Computed values

| compound | case | functional | remark | result |
|---|---|---|---|---|
| amorphous SiO2 surface with an OH density of 4.1 nm⁻² | reaction O-H* + MoOCl4 → O-MoOCl3* + HCl at a full inhibitor layer of acetic acid (bound by AcOH + OH* → C2H3O2* + H2O; 3.4 per nm²), slab cell with a surface area of 1.45 nm² | r2SCAN+rVV10 | an unconfirmed saddle; one patch of a glass that a learned potential made; the slab has a lower form | Bader charge of the reacting O atom at the transition state -1.41 e; Bader charge of the reacting H atom at the transition state 0.52 e; Bader charge of the reacting Mo atom at the transition state 2.47 e; Bader charge of the reacting Cl atom at the transition state -0.53 e |
| amorphous Al2O3 surface with an OH density of 7.2 nm⁻² | reaction Mo(CO)6 → Mo(CO)5* + CO at a full inhibitor layer of acetylacetone (enol) (bound by Hacac + OH* → C5H7O2* + H2O; 3.6 per nm²), slab cell with a surface area of 1.11 nm² | r2SCAN+rVV10 | a surface atom is drawn up, over an unknown barrier; an unconfirmed saddle; one patch of a glass that a learned potential made; the slab has a lower form | Bader charge of the reacting O atom at the transition state -1.40 e; Bader charge of the reacting Mo atom at the transition state 1.47 e; Bader charge of the reacting C atom at the transition state 1.14 e |